DFT results

Q: What does vdW-DF-cx give for C1 Cr2 Sc2 Si2 in C2/m?
A: The DOS within ~0.2 eV of E_F is 0.377 states/eV per atom.

Task: estimate the r2SCAN result for Ga7P2As2Sb3 in Cm.
Answer: length of lattice vector a 29.45 angstrom, lattice parameter b 4.109 angstrom and c 5.767 angstrom